First-principles data

PET-OMat-S (machine-learned potential) run on ordered Ga₂Te₁.₅S₀.₅Se (Cm) (remark: doubtful: the cell and its end members may not have kept one structure) finished: ΔE_mix vs. I41md Ga₂S₂Se and I41md Ga₂Te₂Se = 4.857 meV atom⁻¹